DFT results

1. Co2Ga5Ge (Pnnm): r²SCAN centre of the filled Co d states -2.49 eV